Calculated properties

According to r²SCAN+rVV10, orthorhombic potassium gallium antimonide (K₃GaSb₂) (Ibam, orthorhombic) has a shortest Ga–Sb bond length of 2.75 Å and a shortest K–Sb bond length of 3.42 Å.
According to r²SCAN+rVV10, trigonal rubidium lead thulium bromide (RbPbTmBr₆) (P312, trigonal) has a shortest Tm–Br bond length of 2.76 Å, a shortest Pb–Br bond length of 3.01 Å and a shortest Rb–Br bond length of 3.37 Å.
At the r²SCAN+rVV10 level, BaEuZnS3 (Cmcm) shows a shortest Zn–S bond length of 2.31 Å, a shortest Eu–S bond length of 2.85 Å and a shortest Ba–S bond length of 3.18 Å.
At the r²SCAN+rVV10 level, rhombohedral As1 Sb2 Te1 (R3̄m, rhombohedral) shows a shortest Sb–As bond length of 2.91 Å and a shortest Sb–Te bond length of 3.12 Å.
According to r²SCAN, cubic strontium copper zirconium oxide (SrCu₃Zr₄O₁₂) (Im3̄, cubic) has a shortest Cu–O bond length of 1.98 Å, a shortest Zr–O bond length of 2.10 Å and a shortest Sr–O bond length of 2.75 Å.
According to r²SCAN, cubic CaLaPd₄ intermetallic (F4̄3m, cubic) has a shortest Pd–Pd bond length of 2.73 Å, a shortest Ca–Pd bond length of 3.21 Å and a shortest La–Pd bond length of 3.22 Å.
At the r²SCAN+U level, La2CuRuO6 (P-1) shows a shortest Ru–O bond length of 1.95 Å, a shortest Cu–O bond length of 1.98 Å and a shortest La–O bond length of 2.33 Å.
At the r²SCAN+U+rVV10 level, Mn2H2I7 (P1) shows a shortest H–I bond length of 1.64 Å and a shortest Mn–I bond length of 2.72 Å.
At the r²SCAN+U level, orthorhombic zinc nickel vanadium oxide (ZnNiVO₄) (C222₁, orthorhombic) shows a shortest V–O bond length of 1.84 Å, a shortest Zn–O bond length of 1.94 Å and a shortest Ni–O bond length of 2.04 Å.
According to r²SCAN, LaZnAl2 (Pnma) has a shortest Zn–Al bond length of 2.49 Å and a shortest La–Zn bond length of 3.24 Å.
According to r²SCAN+U, monoclinic manganese niobium vanadium oxide (MnNbVO₆) (P2₁/m, monoclinic) has a shortest V–O bond length of 1.66 Å, a shortest Nb–O bond length of 1.81 Å and a shortest Mn–O bond length of 2.04 Å.
According to r²SCAN+rVV10, triclinic C₁₂H₁₃ClN₂OS (P1̄, triclinic) has a shortest H–N bond length of 1.03 Å, a shortest C–H bond length of 1.08 Å, a shortest C–O bond length of 1.22 Å, a shortest C–N bond length of 1.32 Å, a shortest C–C bond length of 1.39 Å and a shortest C–S bond length of 1.68 Å.
At the r²SCAN level, monoclinic La₄Ag₂Au₅ intermetallic (P2/m, monoclinic) shows a shortest Ag–Ag bond length of 2.61 Å, a shortest Ag–Au bond length of 2.72 Å and a shortest La–Au bond length of 3.06 Å.
At the r²SCAN+rVV10 level, Tl3Ba2NpTe6 (C2/m) shows a shortest Np–Te bond length of 3.05 Å, a shortest Tl–Te bond length of 3.30 Å and a shortest Ba–Te bond length of 3.44 Å.
According to r²SCAN, ScZr2Ag6 (R-3m) has a shortest Ag–Ag bond length of 2.72 Å, a shortest Zr–Zr bond length of 2.80 Å and a shortest Sc–Zr bond length of 2.96 Å.
At the r²SCAN+U+rVV10 level, monoclinic ordered CrBr₀.₅Cl₁.₅ (Pm, monoclinic) shows a shortest Cr–Cl bond length of 2.40 Å and a shortest Cr–Br bond length of 2.52 Å.
According to r²SCAN, monoclinic actinium cadmium technetium oxide (Ac₂CdTcO₆) (C2/m, monoclinic) has a shortest Tc–O bond length of 2.02 Å, a shortest Cd–O bond length of 2.25 Å and a shortest Ac–O bond length of 2.48 Å.
At the r²SCAN level, orthorhombic LaRhZn intermetallic (Pnma, orthorhombic) shows a shortest Rh–Zn bond length of 2.61 Å and a shortest La–Rh bond length of 2.85 Å.
According to r²SCAN, rhombohedral thallium platinum neptunium oxide (Tl₂PtNp₃O₁₂) (R3̄m, rhombohedral) has a shortest Pt–O bond length of 1.98 Å, a shortest Np–O bond length of 1.99 Å and a shortest Tl–O bond length of 3.11 Å.
At the r²SCAN level, Ba3SrAg (Cm) shows a shortest Sr–Ag bond length of 3.37 Å and a shortest Ba–Ag bond length of 3.45 Å.
At the r²SCAN level, cubic lanthanum palladium silicide (LaPd₄Si₁₂) (Im3̄, cubic) shows a shortest Si–Si bond length of 2.35 Å, a shortest Pd–Si bond length of 2.44 Å and a shortest La–Si bond length of 3.26 Å.
According to r²SCAN, orthorhombic Mg₅Pd₆Au intermetallic (Immm, orthorhombic) has a shortest Mg–Pd bond length of 2.66 Å and a shortest Pd–Au bond length of 2.82 Å.
At the r²SCAN level, orthorhombic Mg₆NiAg₅ intermetallic (Immm, orthorhombic) shows a shortest Mg–Ni bond length of 2.71 Å and a shortest Mg–Ag bond length of 2.78 Å.
According to r²SCAN+rVV10, rhombohedral rubidium iridium telluride (RbIrTe₂) (R3̄m, rhombohedral) has a shortest Ir–Te bond length of 2.70 Å and a shortest Rb–Te bond length of 3.57 Å.